DFT results

With r²SCAN+U, we obtain for Cr3O8 [P-1] (element: Li) a calculated band gap once filled with Li of 1.91 eV.